First-principles data

Experimentally, ScN (Fm-3m) has a band gap of 0.9 eV. When zincblende ScN is calculated with HSE06 hybrid DFT, the theoretical energy band gap is 3.64 eV.
In the lab, Si0.5Ge0.5 (alloy, amorphous) shows an optical gap of 1.45 eV (film, hydrogenated a-Si,Ge:H, about 50 at.% Ge, glow discharge, Tauc plot). We ran HSE06 hybrid DFT on ordered Si0.5Ge0.5 in #166 (biaxially strained by +1.5% in the (0001) plane) and found that its theoretical energy band gap is 0.93 eV.
When Ag2Li4BiSb in #129 (uniaxial strain ε = +1% along [100]) is calculated with DFT-LDA, the theoretical energy band gap is 0.00 eV.
We ran GW (G₀W₀@PBE) on ScAlN2 in P4/mmm (+2% biaxial strain in the (110) plane) and found that its theoretical energy band gap is 1.72 eV.
When ordered Na0.5Li0.5TaO3 in #155 is calculated with HSE06@PBE, the theoretical energy band gap is 4.79 eV.
When Ba2GaTaO6 in P4/mmm (+2.4% biaxial strain in the (100) plane) is calculated with DFT-LDA, the theoretical energy band gap is 1.23 eV.
We ran GGA-PBE on MnRu3 in #123 (remark: doubtful) and found that its theoretical energy band gap is 0.00 eV.
We ran HSE06@PBE on AlBN2 in #156 and found that its theoretical energy band gap is 5.58 eV.
We ran DFT-LDA on ordered CdS0.5Se0.5 in #12 (lattice parameters set to Mn2SSe values) and found that its theoretical energy band gap is 0.00 eV.
When TeO2 (P43212) is measured, the optical gap is 3.75 eV (α). We ran GGA-PBE on alpha-TeO2 and found that its theoretical energy band gap is 2.80 eV.
When ordered Ge0.5Si2.5N4 in #82 (biaxially strained by +2% in the (001) plane) is calculated with GGA-PBEsol, the theoretical energy band gap is 3.44 eV.
In the lab, Si3N4 (amorphous) shows a band gap of 5.0 eV (stoichiometric). When willemite-II Si3N4 in #220 is calculated with SCAN, the theoretical energy band gap is 4.70 eV.